Simulation summary

hcp elemental iron, Ru at a substitutional site (Ru$_\text{Fe}$), 1 in 36 by DFT-PBEsol (remark: doubtful: the cells may be in different spin or electronic states, so their differences needn't come from the stated change) => volumetric strain based on volume per atom 1.408 %
In$_{5}$Al (Fmmm), neutral vacancy on the In sublattice (V$_\text{In}$) (10-fold site), 24-atom cell, In-rich by r²SCAN+rVV10 (remark: doubtful) => energy of formation 0.27 eV
MgHfBi, slab cut parallel to the (100) plane, about 11 Å thick ({110} on the underlying tetragonal axes) by BLYP => work function Φ 3.61 eV
MgCd$_{2}$CuO$_{4}$ (Cmmm) by SevenNet-0 (machine-learned potential) => polycrystalline shear modulus in the Voigt-Reuss-Hill approximation 45.10 GPa, aggregate Young's modulus Y (VRH) 121.7 GPa, highest Gamma-point phonon wavenumber of the calculated cell 495.0 cm-1, Poisson's ratio (Hill) 0.349, polycrystalline longitudinal elastic wave velocity v$_{l}$ 5.523 km/s, transverse wave speed c$_{T}$ in a polycrystalline solid 2.658 km/s
Ca$_{2}$AgGaN (P2$_{1}$/m), (001) surface plane, 22.1 Å film by DFT-HSE06 => D(E) averaged from about 0.2 eV below to about 0.2 eV above E$_{F}$ 0.239 states/eV per atom
Rh$_{2}$Sn$_{3}$ (P6$_{3}$/mmc), (11$\bar{2}$0) surface plane, 4.2 Å film by DFT-r2SCAN => work function Φ 4.49 eV
Sn$_{3}$Ge$_{13}$ (Cm), neutral vacancy on the Sn sublattice (V$_\text{Sn}$) (site 1 of 3), 48-atom cell, Sn-rich by r²SCAN+SOC (remark: doubtful: it includes the strain energy of another functional's geometry) => energy of formation 0.02 eV
ZrTiSn (P31m), neutral vacancy on the Ti sublattice (V$_\text{Ti}$), 27-atom cell by optB88-vdW => D(E) averaged from about 0.4 eV below to about 0.4 eV above E$_{F}$ 0.981 states/eV per atom
WReS$_{4}$, freestanding sheet by optB88-vdW => work function Φ 4.56 eV
Cd$_{2}$ZnSe$_{3}$ (Imm2), (010) surface plane, 12.6 Å film by DFT (LDA) (remark: doubtful: it includes the strain energy of another functional's geometry) => surface formation energy 0.43 J m⁻²
LaCu4In (F-43m), neutral La-on-Cu antisite, 24-atom cell, from the pure elements by DFT-PBEsol => energy of formation 2.35 eV
Ra$_{2}$AuO$_{3}$, slab cut parallel to the (001) plane, about 13 Å thick (on the ordered crystal's own axes), with Ba for the outermost Ra by TM => D(E) averaged from about 0.2 eV below to about 0.2 eV above E$_{F}$ 0.081 states/eV per atom
Y$_{6}$SiTe$_{3}$S$_{2}$ (C2/m), (100) surface plane, 10.0 Å film by rev-vdW-DF2 => D(E) averaged from about 0.2 eV below to about 0.2 eV above E$_{F}$ 0.698 states/eV per atom
K$_{4}$AgCl$_{5}$ (I4), (110) surface plane, 13.5 Å film by DFT-PBEsol => surface formation energy 0.22 J m⁻²
HfPt$_{7}$ (I4/mmm), (100) surface plane, 7.9 Å film by DFT-r2SCAN => surface formation energy 2.18 J m⁻²
Cu$_{2}$HfS$_{2}$Se (C2/m), (001) surface plane, 6.6 Å film by DFT-r2SCAN => conduction band minimum below the vacuum level 3.71 eV
HfZrAg (P4/nmm), (100) surface, 4.6 Å film by HSE12 => work function Φ 3.32 eV
alpha-trilithium nitride, substitutional C on the N site (C$_\text{N}$), 1 in 8 by LAK (remark: doubtful: it includes the strain energy of another functional's geometry) => substitutional energy 4.02 eV
VW$_{2}$Si$_{6}$ (I4/mmm), (110) surface plane, 9.0 Å film by DFT-PBEsol => surface formation energy 2.50 J m⁻²
epsilon-indium(II) selenide, substitutional Y on the In site (Y$_\text{In}$) (site 2 of 2), 1 in 16 by vdW-DF2 => substitutional energy -1.91 eV
YSc2Ni3 (P4/mmm), (110) surface, 6.8 Å film by PET-OMat-S (machine-learned potential) => surface formation energy 1.12 J m⁻²
Mg4Zn3 (P6/mmm), Cd substituting for Mg (14-fold site), 1 in 24 by DFT-PBEsol => substitutional energy 0.02 eV
Zr$_{2}$Co$_{2}$Au (P4/mbm), neutral Co-on-Zr antisite defect (Co$_\text{Zr}$), 30-atom cell, from the pure elements by DFT-r2SCAN (remark: doubtful: the cells may be in different spin or electronic states, so their differences needn't come from the stated change) => energy of formation 0.53 eV
WInO4 (C2/m) by SOGGA => volume 11.9 Å³ per atom